First-principles data

LDA predicts that the tetragonal ordered GaP₀.₅Sb₀.₅ (110) surface (space group I4̄2d, tetragonal) (d_slab = 16.3 Å) (remark: doubtful: it includes the strain energy of another functional's geometry) has a specific surface energy of 0.80 J/m^2.
optB88-vdW gives the monoclinic LiBa₂AlS₄ (100) surface (space group P2₁/m, monoclinic) (d_slab = 13.7 Å) (remark: doubtful: it includes the strain energy of another functional's geometry) a specific surface energy of 0.78 J/m^2.
PET-MAD-S 1.6 (machine-learned potential) predicts that the tetragonal Cs₂RuO₂Cl₄ (100) surface (space group I4/mmm, tetragonal) (d_slab = 3.6 Å) has a specific surface energy of 0.18 J/m^2.
r²SCAN+SOC gives the tetragonal RuRh₄Al₅ (110) surface (space group P4/mmm, tetragonal) (d_slab = 8.4 Å) (remark: doubtful: it includes the strain energy of another functional's geometry) a specific surface energy of 2.24 J/m^2.
PBEsol predicts that the rhombohedral BaPdNiGa (112̄0) surface (space group R3m, rhombohedral) (d_slab = 8.6 Å) has a specific surface energy of 0.99 J/m^2.
PBEsol gives the (010) surface of Pb5SnTe6 (space group C2/m) (20.4 Å film) a specific surface energy of 0.38 J/m^2.
HSE06 predicts that the tetragonal LaCuAlSi₂ (100) surface (space group I4̄m2, tetragonal) (d_slab = 8.1 Å) (remark: doubtful: it includes the strain energy of another functional's geometry) has a specific surface energy of 1.10 J/m^2.
PBEsol predicts that the tetragonal Cs₂MnF₂Cl₄ (100) surface (space group I4/mmm, tetragonal) (d_slab = 3.4 Å) has a specific surface energy of 0.14 J/m^2.
HSE06 gives the tetragonal ordered PbS₀.₅Se₀.₅ (110) surface (space group P4/nmm, tetragonal) (d_slab = 12.3 Å) a specific surface energy of 0.12 J/m^2.
LDA predicts that the monoclinic YAgS₂ (001) surface (space group C2/m, monoclinic) (d_slab = 12.2 Å) (remark: doubtful: it includes the strain energy of another functional's geometry) has a specific surface energy of 1.06 J/m^2.
r²SCAN+D3(BJ) predicts that the cubic ScHfIrCu (110) surface (space group F4̄3m, cubic) (d_slab = 9.1 Å) has a specific surface energy of 1.95 J/m^2.
r²SCAN+SOC predicts that the orthorhombic TiV₅W₆ (001) surface (space group Immm, orthorhombic) (d_slab = 13.0 Å) (remark: doubtful: it includes the strain energy of another functional's geometry) has a specific surface energy of 3.12 J/m^2.
WC predicts that the trigonal Ru₂RhAl₃ (101̄0) surface (space group P3̄m1, trigonal) (d_slab = 18.2 Å) (remark: doubtful: it includes the strain energy of another functional's geometry) has a specific surface energy of 3.00 J/m^2.
PET-OMat-S (machine-learned potential) gives the rhombohedral Ti₂FeCoSb₂ (112̄0) surface (space group R3m, rhombohedral) (d_slab = 6.2 Å) a specific surface energy of 1.66 J/m^2.
r²SCAN+D3(BJ)-ATM gives the (010) surface of Ba3Zn2P4 (space group C2/m) (8.6 Å film) a specific surface energy of 0.86 J/m^2.
PBEsol gives the orthorhombic ordered InSe₀.₅S₀.₅ (100) surface (space group Pmn2₁, orthorhombic) (d_slab = 10.1 Å) a specific surface energy of 0.54 J/m^2.